Simulation summary

[SevenNet-0 (machine-learned potential)] LiAg2TaSe4 in P222: energy relative to the P-42m ordering = 69.44 meV atom⁻¹